Calculated properties

Q: What does PBE0 give for the F(O)-Si(Hf) associate in o-HfO2 in #29 (remark: some electrons of F_O–Si_Hf(-3) may be the host's own; some electrons of F_O–Si_Hf(-5) may be the host's own; F_O–Si_Hf(-5) may not be converged; the host may rearrange around F_O–Si_Hf(-5))?
A: The (3-/5-) defect level above the top of the valence band is 6.04 eV.

Task: estimate the r2SCAN+rVV10 result for the (010) Sc(NH3)Br3 surface in #2 (terminated by Br over Br and H, from the bulk band edges).
Answer: ionization energy 7.46 eV